{"formula": "amorphous SiO2 surface with an OH density of 4.1 nm⁻²", "case": "reaction FC6H4NH2 → C6H5FN* + H* (by N-H scission, opening one of the surface's Si-O bonds), cell footprint 1.45 nm², gas pressure set to 10 Pa", "xc": "transition-state theory on optB88-vdW//r²SCAN+rVV10", "remark": "r2SCAN+rVV10 missed its lab check on sticking probabilities; one patch of a glass that a learned potential made; the slab has a lower form; with estimated vibrations", "log10 of the rate constant from the adsorbed state in s⁻¹ at 250 °C": -4.7}